bare Mo(110), MoOF4 adsorbed on a full inhibitor layer of bis(dimethylamino)dimethylsilane (bound by SiMe2(NMe2)2 → SiC6H17N2* + ½ H2; 2.0 per nm²), less one molecule per cell,, 1.54 nm² cell | transition-state theory on r²SCAN+rVV10 (remark: not checked against measurements; with estimated vibrations) | Arrhenius parameter Ea of molecular desorption at 400 °C 4.43 eV | log10(A_des / s⁻¹) for molecular desorption at 400 °C 17.2 | log10(k_des/s⁻¹) for molecular desorption at 250 °C -25.5 | log10(k_des/s⁻¹) for molecular desorption at 400 °C -16.0 | log10(k_des/s⁻¹) for molecular desorption at 550 °C -9.9
amorphous InGaZnO4 with a low mass density of 5.53 g cm⁻³, O atom (neighbours Ga at 1.82 Å (which has 4 O), Zn at 2.04 Å (5 O), In at 2.20 Å (5 O), Zn at 2.23 Å (3 O); 2.74 Å from the defect) at interstitial H (charge -1; as H on metal; nearest metals Zn at 1.6 Å, Zn at 2.0 Å, Zn at 2.6 Å, Ga at 3.1 Å and Ga at 3.2 Å) | LAK on r²SCAN geometries (remark: such values missed their lab check; a learned potential made the glass; usually not the lowest form at this charge) | NQCC C_Q for ¹⁷O -4.06 MHz | quadrupolar asymmetry parameter ηQ 0.75